First-principles data

vdW-DF-cx gives tin(IV) oxide (space group I4/m) an effective mass of electrons of 0.28 m_e. As measured, SnO2 (P42/mnm) has an electron mass of 0.3 m_e (density-of-states).

DFT-LDA gives Ge3Si3N8 (space group Cc) an effective mass of electrons of 0.41 m_e.

PW91 predicts that B1 calcium monoselenide (0.5 GPa) has an effective mass of electrons of 0.40 m_e.

DFT-LDA gives MgCdZn6O8 (space group Cm) (+1% biaxial strain in the (001) plane) an effective mass of electrons of 0.16 m_e.

GGA-PBE gives a nanosheet of ordered W0.5Mo0.5Se2 an effective mass of electrons of 0.51 m_e.

PBE+D3 predicts that a nanosheet of In4Ga2Se5S (strained +0.75% along both in-plane axes) has an effective mass of electrons of 0.19 m_e.

GGA-PBEsol gives InGa4AlN6 (space group Cm) an effective mass of electrons of 0.16 m_e.

DFT-LDA predicts that Ga4Al3As7 (space group Cm) (+2.4% biaxial strain parallel to (100)) has an effective mass of electrons of 0.05 m_e.